Simulation summary

Sr2NiO3Cl (P4/nmm), (100) surface, 7.6 Å film by r²SCAN+rVV10 -> magnetization M 0.14 Bohr magnetons per atom
hexagonal boron nitride, nanosheet, 1 layer by rMGGAC -> conduction band minimum below the vacuum level 0.68 eV; vs experiment: BN (cubic, F-43m): electron affinity = -0.3 eV